1. intermetallic GdCoPb5 (#123), biaxially strained by +2% in the (001) plane, cell otherwise fixed: HSE06 (remark: doubtful) degree of spin polarisation around E_F -7.19 %
2. rosiaite-type nickel antimonate (#162): PBEsol+DMFT maximum long-time d-shell magnetic moment in the paramagnetic phase 1.889 Bohr magnetons, largest equal-time local magnetic moment of any d shell 1.921 Bohr magnetons
3. BaMoW2Se3 (barium molybdenum tungsten selenide) (#11): PBEsol enthalpy of formation -0.71 eV per atom
4. C16H22Br6F2N2Si (#2): rVV10 (remark: doubtful) harmonic mean of the directional hole effective masses 6.767 m_0